Simulation summary

Crystal; Space group; System; Method; Cost of replacing a hole by a proton [eV]
Dy2O3; P-3m1; interstitial H; derived from the study of a defect (r2SCAN, against HSE06's band edges), and from the study of self-trapping (r2SCAN, with the carrier's self-interaction removed); -0.97
Sr2GeO4; Pna21, No. 33; -; derived from the study of a defect (r2SCAN, against HSE06's band edges), and from the study of self-trapping (r2SCAN, with the carrier's self-interaction removed); -1.15
KSr4(BO3)3; Ama2; -; derived from the study of a defect (r2SCAN, against HSE06's band edges), and from the study of self-trapping (r2SCAN, with the carrier's self-interaction removed); -0.82
ZrO2; Pca21; -; derived from the study of a defect (r2SCAN, against HSE06's band edges), and from the study of self-trapping (r2SCAN, with the carrier's self-interaction removed); -1.36
Hf7ZrO16; I-4m2; -; derived from the study of a defect (r2SCAN, against HSE06's band edges), and from the study of self-trapping (r2SCAN, with the carrier's self-interaction removed); -0.92
BaSr3Ti4O12; I4mm, No. 107; -; derived from the study of a defect (r2SCAN, against HSE06's band edges), and from the study of self-trapping (r2SCAN, with the carrier's self-interaction removed); -1.02
phenakite-type Li2MoO4; -; -; derived from the study of a defect (r2SCAN, against HSE06's band edges), and from the study of self-trapping (r2SCAN, with the carrier's self-interaction removed); -1.61